Cd2 Mg1 Se1 Te3 Zn1 (#6), SL with (m, n) = (1, 1) by GGA-PBE => mean nearest-neighbour (NN) distance of zinc for a coordination number of 4 2.652 Å, mean nearest-neighbour (NN) distance of magnesium for a coordination number of 4 2.764 Å